Ag2AlCu2 (I4/mmm)
functional: HSE06
calculated band gap: 0.00 eV

Mg2N4TiZr (P2/m)
functional: PBEsol
calculated band gap: 0.55 eV

Cd2HgMgS4 (P3m1)
functional: HISS+SOC
calculated band gap: 2.19 eV

Hf2PtSe6 (R-3)
functional: r2SCAN+D3(BJ)+SOC
calculated band gap: 0.79 eV

Ba2BeN2 (I4/mmm), +0.75% uniaxial strain along [100]
functional: GW (G0W0@PBE)
calculated band gap: 1.57 eV

BrC3N (P2_1/m), at 3 GPa
functional: LDA
calculated band gap: 2.44 eV

Li3Te2 (P4mm)
functional: HSE06
calculated band gap: 0.00 eV

laitakarite (Bi4SSe2), at 3 GPa
functional: HSE06+D3(BJ)
calculated band gap: 0.00 eV